Simulation summary

Formula	Symmetry	System	Method	Remark	Specific surface energy [J m-2]
Ag7In3	C2/m	(100) surface, 21.9 Å film	r2SCAN+D3(BJ)-ATM	-	1.0
Sc5CO5	C2/m, monoclinic	(1 0 0) face, thickness t = 14.2 Å	HSEsol	doubtful: it includes the strain energy of another functional's geometry	2.7
intermetallic Ba2ZnIn	Fm-3m, cubic	(1 1 0) face, thickness t = 8.7 Å	DFT-HSE06	doubtful: it includes the strain energy of another functional's geometry	0.5
CaPtGeSi2	I4mm	(100) surface, 8.5 Å film	r2SCAN+SOC	-	0.9
indium telluride In2Te	Cmcm, orthorhombic	(1 0 0) face, thickness t = 8.7 Å	DFT (LDA)	doubtful: it includes the strain energy of another functional's geometry	0.4
strontium lanthanum copper selenide SrLaCuSe3	P21/m, monoclinic	(0 1 0) face, thickness t = 8.2 Å	r2SCAN+SOC	doubtful: it includes the strain energy of another functional's geometry	0.7
intermetallic Ir3ZnGa2	P4/mmm, tetragonal	(1 1 0) face, thickness t = 4.3 Å	DFT-r2SCAN	-	2.0
YSeF	P63/mmc	(11-20) surface, 5.9 Å film	DFT-HSE06	-	0.8
ordered Sr0.75Ca0.25S	P4/mmm, tetragonal	(1 1 0) face, thickness t = 11.8 Å	DFT-r2SCAN	-	0.4
intermetallic BaScZn2	P4/mmm, tetragonal	(1 1 0) face, thickness t = 10.0 Å	DFT-PBEsol	-	0.7
intermetallic BaMn2Bi2	I4/mmm, tetragonal	(1 0 0) face, thickness t = 4.5 Å	DFT-r2SCAN	not the ground state; doubtful: it includes the strain energy of another functional's geometry	0.6
In2Ga2N3As	Cm	(010) surface, 5.1 Å film	DFT-PBEsol	-	0.8